Computed values

compound	space group	case	method	E$_{form}$ [eV atom⁻¹]	expt.
La$_2$Pt$_3$Pb$_2$Bi$_2$	P3m1, no. 156	-	r2SCAN+rVV10	-0.79	-
ThUB$_8$	Cmmm, no. 65	-	PBE	-0.55	-
manganese selenide (MnSe)	Cm, no. 8	-	r2SCAN+rVV10	-0.86	MnSe (Fm-3m): formation enthalpy -37 kcal/mol (298 K)
Sr8Mn2As2O7	R-3m	-	r²SCAN	-2.34	-
6H-strontium manganite	-	-	r2SCAN+U	-2.54	-
SrSi$_2$O$_2$N$_2$	Cmc2$_1$, no. 36	-	PBE	-2.01	-
NaAlS$_2$	C2/c, no. 15	-	r2SCAN+rVV10	-1.42	-
K2GeF6	P-3m1	-	PBE	-2.74	formation enthalpy -2.998 eV/atom (298 K)
KSr$_4$O$_4$F	I4/m, no. 87	-	HSEsol	-2.80	-
YZr$_2$Cu$_4$Si$_4$	Immm, no. 71	-	PBE	-0.61	-
Na$_2$CdSbS$_4$	P2, no. 3	-	r²SCAN	-0.82	-
Os$_3$Be$_5$Si	P$\bar{6}$2m, no. 189	-	r²SCAN	-0.24	-
TlBiOF$_2$	P4/nmm, no. 129	-	r²SCAN	-1.91	-
PbAc$_2$MnO$_6$	Fm$\bar{3}$m, no. 225	-	r2SCAN+U	-2.53	-
LiVH$_4$	P4/mmm, no. 123	-	r²SCAN	-0.30	-
PtAu5In4	P3m1	no spin	r²SCAN	-0.28	-
Li$_3$FeNbO$_5$	C2/c, no. 15	-	r2SCAN+U	-2.42	-
lead bromide iodide (PbIBr)	Pnma, no. 62	-	r2SCAN+rVV10	-0.90	-
ordered Hg$_{0.25}$Zn$_{0.75}$Te	P$\bar{4}$m2, no. 115	-	r²SCAN	-0.47	-
CsCu$_2$F$_6$	I4$_1$/amd, no. 141	-	r²SCAN	-2.14	-
NbBi2	C2/m	-	r²SCAN	0.04	-
Cs4Al6O11	C2/m	-	r²SCAN	-2.75	-
AgInSn$_2$S$_6$	I4$_1$/amd, no. 141	-	r²SCAN	-0.53	-
CsBaLaWO$_6$	F$\bar{4}$3m, no. 216	-	r²SCAN	-2.87	-
AgLuS$_2$	I4$_1$md, no. 109	-	PBE	-1.26	-
SrBe3O4	P-62c	-	PBEsol	-2.81	-
UMnB$_4$	Cmmm, no. 65	-	r²SCAN	-0.56	-
PbEuTe$_2$	P4/mmm, no. 123	-	r2SCAN+rVV10	-1.23	-
AcSn$_2$Br$_7$	Pmn2$_1$, no. 31	-	r2SCAN+rVV10	-1.42	-
LiMnVCl6	Pnn2	-	r2SCAN+U	-1.64	-
CdTcI2Cl4	P-1	-	HSE06+D3	-0.78	-
Cd$_3$U$_2$Cl$_{12}$	P$\bar{3}$, no. 147	-	r2SCAN+rVV10	-1.76	-